At the B2GP-PLYP-D3(BJ)//ωB97X-D3(BJ) level, the gas-phase dissociation PMe2(NiPr2) → PMe(NiPr2) + CH3 (remark: not checked against measurements) shows a bond dissociation energy at 0 K of 2.91 eV. At the DFT-HSE06 level, a nearest-neighbor Be(Si)–P(Si) pair in 4H-SiC (4H polytype, charge 0, spin 1/2, on the hexagonal site of Si and the quasi-cubic site of Si, about C1 symmetry, nucleus: Si with 4 C at 1.86 to 1.90 Å, 1.86 Å from the atom with the most spin, the highest in isotropic coupling's size of 3 such) (remark: the isotropic part lacks core polarization) shows a principal ²⁹Si hyperfine value (smallest in size) of 26.5 MHz, a principal ²⁹Si hyperfine value (middle in size) of 28.8 MHz and a principal ²⁹Si hyperfine value (largest in size) of 30.6 MHz. According to HSE06 ΔSCF on r2SCAN+rVV10 geometries, a Cl atom (bonded to Ta, and to Si of the surface) of intact adsorbed TaCl5 on (100)-oriented Si0.5Ge0.5 with a bare surface (tilted dimers, p(2×2) superstructure) (coverage 0.82 per nm²) (remark: not checked against measurements; one random arrangement of the alloy; partly dissociated, with a bond stretched by over 18%) has a core-level Cl 2p3/2 binding-energy shift (relative to Cl bonded to Ta in gaseous TaCl5, a mean over 5 such atoms) of -1.79 eV. At the r2SCAN+rVV10 level, EtOH adsorbed on bare tetragonal W2N(001), of the β-Mo2N type (coverage 0.68 per nm², intact) (remark: the surface is metastable, as it has a lower form) shows a deformation energy of the surface of 0.07 eV, a deformation energy of the adsorbate of 0.04 eV, an interaction energy of the deformed adsorbate and surface of -1.44 eV and a nonlocal dispersion term of the adsorption energy of -0.33 eV. According to r2SCAN with semicore states, an In atom (bonded to 5 O at 2.04 to 2.27 Å) in a-In–Ga–Zn–O with cation ratio In:Ga:Zn = 1:4:1 (defect-free, quenched sample 7) (remark: such values missed their lab check, which had only other elements; a learned potential made the glass; the sign means little, as η is near 1) has a quadrupole coupling C_Q of ¹¹⁵In of -109 MHz. At the harmonic transition-state theory on rev-vdW-DF2 level, the reaction Rh(C2H4)2(Cp)* → Rh(C2H4)(Cp)* + C2H4* on Rh(111) precovered with 7.6 CO per nm² (1.57 nm² cell) (remark: this method missed its lab check on clean surfaces' barriers; may be too fast, as any rise to the separated fragments isn't counted) shows a log10 of the forward rate constant in s⁻¹ (200 °C) of -11.3, a log10 of the forward rate constant in s⁻¹ (300 °C) of -7.0 and a log10 of the forward rate constant in s⁻¹ (400 °C) of -4.0. According to HSE06 on r2SCAN geometries, an In atom (bonded to 4 O; to 5 O without the defect; 1.73 Å from the defect) at an O vacancy with one H 3.7 Å away (charge -1; as H on metal; the missing O was bonded to 1 In and 2 Zn; the metals nearest to the vacant site are In at 1.7 Å, Zn at 1.8 Å, Zn at 1.9 Å, Zn at 2.5 Å and Zn at 3.2 Å) in low-density a-InGaZnO4 (ρ = 5.24 g/cm³) (remark: such values missed their lab check, which had only other elements; a learned potential made the glass; metals trap two of the electrons, and in HSE06 such forms are almost never as stable as charge +1) has a quadrupole coupling C_Q of ¹¹⁵In of 361 MHz. According to LAK on r2SCAN geometries, an O atom (bonded to 4 Zn; to 1 In and 3 Zn without the defect; 3.13 Å from the defect) at an O vacancy (charge +2; the missing O was bonded to 2 In and 2 Zn; nearest metals In at 2.4 Å, Zn at 2.5 Å, Zn at 2.7 Å, In at 2.8 Å and Zn at 2.9 Å) in amorphous indium-zinc oxide (1:2 In:Zn) (remark: such values missed their lab check; a learned potential made the glass; includes a lasting rearrangement of the glass) has a quadrupole coupling C_Q of ¹⁷O of 4.97 MHz. At the r2SCAN+rVV10//rev-vdW-DF2 level, (CH3)2NNH2 adsorbed on Ru(0001) with a precoverage of 4.9 C2H5 nm⁻² (1.02 nm² cell) (remark: the same calculation in rev-vdW-DF2 missed its lab check on clean surfaces; the layer has a lower arrangement that the search missed; the search may have missed a lower arrangement of the layer) shows an adsorption energy (negative if bound) of -1.09 eV and a change in adsorption energy from the clean surface (positive if weaker) of 0.97 eV. At the PBEsol ΔSCF on r2SCAN+rVV10 geometries level, a surface Hf atom (bonded to 6 O, and to N of the adsorbate; 3.2 Å below the adsorbate-free surface's top heavy atom) beside intact adsorbed HNEtMe on a-HfO2 functionalized with OH at 6.7 groups/nm² (coverage 0.84 per nm²) (remark: its lab check passed, but had no case like this; one small patch, and a learned potential made the glass; less sure for a transition metal in a compound) shows a core-level Hf 4f7/2 binding-energy shift (relative to the substrate's own line) of 0.19 eV. At the PBEsol on HSE06 geometries level, an Ir(Ti) center in rutile (TiO2) (charge 0, spin 1/2, about C2h symmetry) shows a net spin on all the Ir atoms of 0.53 electrons, a net spin on all the O atoms of 0.43 electrons and a net spin on all the Ti atoms of 0.04 electrons. According to r2SCAN ΔSCF on r2SCAN+rVV10 geometries, an O atom (in H3O2Si; bonded to O and Si) of the adsorbed product of the step O-SiH3* + H2O2 → O-SiH2(OOH)* + H2 (earlier: SiH3(NiPr2) binds at O-H and loses NiPr2 as HNiPr2) on OH-terminated α-cristobalite SiO2(101) bearing 4.9 single Si–OH groups per square nanometer (coverage 0.61 per nm²) (remark: its lab check passed, but had no case like this; the product may have lower forms) has an initial-state part of the O 1s shift (relative to the substrate's own line) of 1.09 eV.